Calculated properties

crystal & symmetry & system & functional & remark & result \\
\hline
Lu3Si5N9O & Pbcm & - & optB88-vdW & doubtful: it includes the strain energy of another functional's geometry & ΔE_f -1.70 eV atom⁻¹ \\
SnPtO4 & Cmmm & biaxial ε_∥ = +0.75%, (100) plane & mBEEF & - & calculated band gap 0.00 eV \\
Ti3ZrC3 & Cmcm & - & HISS & - & calculated band gap 0.00 eV \\
ordered LaAl0.75Ga0.25 & C2/m & - & r2SCAN+SOC & - & volume 26.3 Å³ per atom \\
Hg2MgSSe2 & P-3m1 & - & SCAN+rVV10 & - & ΔE_f -0.45 eV atom⁻¹ \\
Ag2CuRu2 & I4/mmm & - & SevenNet-0 (machine-learned potential) & - & lowest optical phonon frequency at Γ (imaginary shown as negative) 33.17 cm⁻¹ \\
InMgTiCl6 & P312 & on the lattice of InCdTiCl6 & PBEsol & - & net magnetic moment μ 0.11 Bohr magnetons per atom \\
Mg2Cd2S2TeSe & Pm & - & PBEsol & - & absorption edge at α = 10 μm⁻¹ 3.062 eV; reflectance at 589 nm 22.07 %; refractive index at 589 nm 2.761; extinction coefficient k at 589 nm 0.164; refractive index at 193 nm 2.003; extinction coefficient k at 193 nm 1.755 \\